Computed values

Q: What does optB88-vdW//rev-vdW-DF2 give for the reaction SiHBr3* → SiBr3* + H* on Si-terminated ZrSi2(021) (axes c < a < b) (remark: the same calculation in rev-vdW-DF2 missed its lab check)?
A: The activation barrier from the adsorbed reactant is 0.13 eV and the energy of the transition state relative to the gas-phase reactant is -0.46 eV.

Q: What does RPBE//rev-vdW-DF2 give for the reaction SiI* → I* + Si* on Si/Ti-terminated Ti5Si3(0001) (remark: the program warned about an electronic state; the saddle is mainly another motion than the bond's breaking)?
A: The activation barrier from the adsorbed reactant is 0.62 eV.

Q: What does rev-vdW-DF2 give for the reaction Ru(Me-amd)2(CO)2* → Ru(Me-amd)2(CO)* + CO* on Ru(10-15) precovered with 10.6 B per nm² (1.69 nm² cell, Me-amd: N,N'-dimethylacetamidinate) (remark: this method missed its lab check on clean surfaces' barriers; the surface itself rearranges; a bond is so stretched that an adsorbate may be little more than its pieces; the barrier may be far too high, as the path may not begin at the reactant's lowest pose; the saddle has no imaginary mode on a rigid slab; the search may have missed a lower arrangement of the layer)?
A: The activation barrier from the adsorbed reactant is 0.34 eV.

Q: What does r2SCAN+rVV10//rev-vdW-DF2 give for the reaction Pt(CH3)3(Cp)* → Pt(CH3)2(Cp)* + CH3* on Si-terminated PtSi(011) (axes b < a < c) precovered with 2.5 H per nm² (slab cell with a surface area of 1.58 nm²) (remark: the same calculation in rev-vdW-DF2 missed its lab check on clean surfaces' barriers; only an estimate, as no saddle converged)?
A: The activation barrier from the adsorbed reactant is 0.55 eV.

Task: estimate the rev-vdW-DF2 result for the reaction HCOOH* → HCO* + OH* on Rh(111) precovered with 1.9 (MeCp) per nm² (slab cell with a surface area of 1.57 nm²) (remark: this method missed its lab check on clean surfaces' barriers).
Answer: activation barrier from the adsorbed reactant 0.35 eV and reverse activation barrier from the separately adsorbed products 0.55 eV

Q: What does RPBE//rev-vdW-DF2 give for Si2Cl6* dissociation to 2 SiCl3* on CoSi2(111) (Si-terminated) with a preadsorbed PF3 coverage of 1.8 nm⁻² (slab cell with a surface area of 1.12 nm²) (remark: a lower path, on which other bonds change too, may exist; only an estimate, as no saddle converged; the reactant is unbound in this method, so this means little)?
A: The activation barrier from the adsorbed reactant is 3.27 eV.

Q: What does optB88-vdW//rev-vdW-DF2 give for the reaction Al(Me-amd)* → Al* + Me-amd* on Al-terminated NiAl(100) (Me-amd: N,N'-dimethylacetamidinate) (remark: the same calculation in rev-vdW-DF2 missed its lab check)?
A: The activation barrier from the adsorbed reactant is 0.64 eV.

Task: estimate the optB88-vdW//rev-vdW-DF2 result for the reaction Ni(tmeda)Cl2* → Ni(CH3N(CH2)CH2CH2N(CH3)CH3)Cl2* + H* on Ni/Si-terminated NiSi(111) precovered with 3.9 I per nm² (1.54 nm² cell, tmeda: tetramethylethylenediamine) (remark: the same calculation in rev-vdW-DF2 missed its lab check on clean surfaces' barriers; the barrier may be too high, as the path starts above the reactants' lowest state; the barrier may be too low, as DFT didn't follow the whole path).
Answer: activation barrier from the adsorbed reactant 1.97 eV